According to DFT-PBEsol, a freestanding sheet of SnSeS has an electron affinity of 5.33 eV.
According to DFT-PBEsol, a (100) slab of TlHfSe2Cl in P21/m, No. 11 (d_slab = 8.2 Å) has an electron affinity of 4.05 eV.
According to DFT-PBEsol, the (11-20) surface of KNaCu2Te2 in P-3m1 (6.6 Å film) has an electron affinity of 2.78 eV.
According to DFT-PBEsol, a (100) slab of BaSiTe3 in P-1, No. 2 (d_slab = 11.3 Å) has an electron affinity of 3.42 eV.